crystal	space group	case	theory	result
NiPd5	P4/mmm	(103) surface	DFT (r2SCAN)	vacuum work function 5.03 eV
Hg36O35(O3)	P1, triclinic	-	the study of doping limits (r²SCAN+rVV10, against HSE06's band edges)	lowest Fermi level attainable by p-type doping, referenced to the VBM 1.54 eV; depth of the n-type pinning level below the bottom of the conduction band 1.11 eV; minimum of the electron and hole doping limits 1.11 eV